Simulation summary

Task: estimate the DFT-r2SCAN result for the tetragonal SeTeY2 (110) surface (space group P4mm) (8.7-Å-thick slab).
Answer: surface energy 0.46 J/m²

Q: What does HSE06+D3 give for trigonal H6Na2O6Pt (space group P-3)?
A: The theoretical band gap is 4.55 eV.